First-principles data

We ran HSE06 on strontium metatantalate (SrTa₂O₆) (C2/m) ((100) plane strained biaxially by +1%) and found that its calculated smallest direct gap is 5.704 eV, its hole mass (harmonic mean over directions) is 1.262 m_e, its energy relative to the unstrained cell is 1.640 meV/atom and its mean in-plane stress, positive in tension is 1.966 GPa. When unstrained SrTa2O6 (orthorhombic, Pnma) is measured, the band gap is 4.4 eV.